First-principles data

Calculations on cubic AuPbBi [F-43m, no. 216] with RPA@r2SCAN yield an energy relative to the P3m1 phase of -38.88 meV/atom.
Calculations on rhombohedral RbYIn2I6 [R3, no. 146] with HSE06 (remark: doubtful) yield a conduction-band effective mass of 1.82 m_0.
Calculations on cubic Ag7Pb [Fm-3m, no. 225] with PBEsol yield a D(E) averaged from about 0.2 eV below to about 0.2 eV above E_F of 0.280 states/eV per atom.
Calculations on tetragonal MoRhCo6 [P4/mmm, no. 123] with OFR2 yield a heat of formation of 0.08 eV per atom.
With PET-MAD-S 1.6+D3(BJ) (machine-learned potential), we obtain for monoclinic Bi4Ga4Se8TeS3 [Pm, no. 6] a heat of formation of -0.53 eV per atom.
With PBEsol, we obtain for AlPO4 [P6422] (-1% biaxial strain in the (0001) plane) a conduction-band effective mass of 0.54 m_0.
With r²SCAN, we obtain for orthorhombic RbLaAs [Imm2, no. 44] a crystallographic density D_x of 4.901 g/cm^3, a mean nearest-neighbor separation of 3.129 Å, a lattice parameter a of 4.584 Å, a lattice constant b of 5.275 Å, a c of 16.77 Å and an average first-shell bond length around the Rb site of 3.698 Å.
Calculations on trigonal ordered CrS1.5Se0.5 [P3m1, no. 156] (ε_biax = -0.5% in the (0001) plane) with HSE06+D3(BJ) yield a calculated E_gap of 0.74 eV.
Calculations on tetragonal ZnHg4Se2Te3 [I-4m2, no. 119] (+1% equibiaxial strain in (001), other strain components zero) with r²SCAN yield a mean nearest-neighbor separation of 2.723 Å, a shortest bond length from Se to its first coordination sphere of 2.722 Å and a distance from Se to its farthest first-shell neighbor of 2.724 Å.
With PBEsol0, we obtain for tetragonal Ba2TiSnO6 [P4/mmm, no. 123] ([001]–[110] shear strain: +3.6%) a calculated E_gap of 4.89 eV.
With r2SCAN+D3(BJ), we obtain for cubic C4H12Br4FeAs [F-43m, no. 216] (pressure: 3 GPa) (remark: doubtful) a conduction-band effective mass of 5.86 m_0.
With r²SCAN, we obtain for hexagonal CaPdP [P63/mmc, no. 194] (+2% equibiaxial strain in (10-10), other strain components zero) a calculated E_gap of 0.00 eV.
Calculations on tetragonal VCr7 [I4/mmm, no. 139] (pressure: 2 GPa) with MN15-L yield a D(E) averaged from about 0.2 eV below to about 0.2 eV above E_F of 0.534 states/eV per atom.
With r²SCAN, we obtain for Cd2Al2SiGeO8F2 [C2] (-0.8% uniaxial strain along [010]) an E_strained − E_unstrained of 0.556 meV/atom and a uniaxial stress (+ tensile, − compressive) of -2.042 GPa.
Calculations on Ti2Cu7 [C2/m] with r²SCAN yield a calculated E_gap of 0.00 eV.
With LDA, we obtain for C12H10O2 [P21/c] (remark: doubtful: it includes the strain energy of another functional's geometry) a heat of formation of 0.00 eV per atom.